{"formula": "Ca2YV3O8", "sg": "P-1", "xc": "DFT-r2SCAN", "net magnetic moment [μB per atom]": 0.43}
{"formula": "rubidium tetrafluoroferrate(III) (RbFeF4)", "sg": "No. 123", "case": "+3% biaxial strain in the (001) plane, other dimensions held", "xc": "DFT-r2SCAN", "net magnetic moment [μB per atom]": 0.00}